{"formula": "V2IrB2", "sg": "Cmmm", "xc": "DFT (r2SCAN)", "mean atomic volume [A^3/atom]": 10.0}
{"formula": "TiSi11N16", "sg": "P-4", "xc": "DFT (r2SCAN)", "mean atomic volume [A^3/atom]": 9.8}
{"formula": "Eu2H3Cl", "sg": "P-3m1", "xc": "DFT (r2SCAN)", "mean atomic volume [A^3/atom]": 15.8}
{"formula": "YZrNbN3", "sg": "P3m1", "xc": "r2SCAN+rVV10", "mean atomic volume [A^3/atom]": 12.2}